First-principles data

We ran transition-state theory on optB88-vdW//r²SCAN+rVV10 (no better than guessing on published processes) on the initial uptake of Hf(NO3)4 with no inhibitor on model W native-oxide surface (amorphous WO3, 4.1 OH sites/nm²) with respect to amorphous SiO2 (4.1 OH sites/nm²) (at 10 Pa precursor) (remark: r2SCAN+rVV10 missed its lab check on sticking probabilities; first steps on ideal surfaces, not a film's selectivity; one patch of a glass that a learned potential made; the slab has a lower form; this approach missed its lab check on selectivity; uptake on oxidised W may be too high) and found that its log10 of the uptake rate ratio, surface-oxidized W versus SiO2, 250 °C is 2.4 and its log10 of the uptake rate ratio, surface-oxidized W versus SiO2, 350 °C is 3.0.